Computed values

alpha-quartz SiO2 in P3221, C on O's site next to Mg on Si's site, in its lowest form at each charge | r²SCAN (remark: the spin is unsure; not checked against measurements) | defect relaxation volume for q = 0: -2.1 Å³
quartz-type germanium(IV) oxide, Pd_i center, at the energy minimum of the migration path | HSE (remark: a rival form or path lies close; not checked against measurements) | Ω_rel for q = +2 with EF at the valence-band maximum: 4.2 Å³ | relaxation volume in charge state +2 with the Fermi level at the conduction band minimum: 22.1 Å³